DFT results

| crystal | system | method | remark | C_Q(¹¹⁵In) [MHz] |
|---|---|---|---|---|
| amorphous multicomponent oxide with In, Ga and Zn cations in a mole ratio of 2:3:1 | In atom (bonded to 6 O; 2.70 Å from the defect) at interstitial H (charge +1; as a hydroxyl; nearest metals Ga at 2.4 Å, Ga at 2.6 Å, In at 2.7 Å, Ga at 2.8 Å and Ga at 3.0 Å) | LAK on r2SCAN geometries | such values missed their lab check, which had only other elements; a learned potential made the glass | -184 |